Computed values

cubic PdSn2 intermetallic (Fm-3m), neutral palladium-on-tin antisite, 24-atom supercell by r²SCAN+D3(BJ) (remark: doubtful) => density of states within about 0.4 eV of the Fermi level 0.409 states/eV per atom